Calculations on Co4CuIn3 (space group P3m1, trigonal) with DFT (r2SCAN) yield a net spin moment of 0.85 μ_B/atom. With DFT (LDA), we obtain for TiCo5 (space group F-43m) a net spin moment of 0.96 μ_B/atom.